Computed values

CaY2Pt [Cmcm] by r²SCAN -> formation energy per atom -0.66 eV per atom
cadmium gallium bismuth sulfide CdGa$_{4}$Bi$_{4}$S [R3m] by r2SCAN+rVV10 -> formation energy per atom -0.14 eV per atom
Ca-Ni-Pd-Pt compound Ca$_{3}$Ni$_{6}$PdPt$_{2}$ [R-3m] by r²SCAN -> formation energy per atom -0.33 eV per atom
rubidium gold chloride RbAuCl$_{2}$ [R-3m] by r2SCAN+rVV10 -> formation energy per atom -1.22 eV per atom
Ti-Ta-Ru compound Ti$_{3}$TaRu$_{4}$ [Pmmm] by r²SCAN -> formation energy per atom -0.73 eV per atom
lithium strontium plutonium bromide Li$_{2}$SrPuBr$_{8}$ [P-1] by r2SCAN+U -> formation energy per atom -1.82 eV per atom
Ca3ScAl8 [R3m] by r²SCAN -> formation energy per atom -0.38 eV per atom
Cs-Au-Pb compound CsAuPb$_{2}$ [Cmcm] by r²SCAN -> formation energy per atom -0.32 eV per atom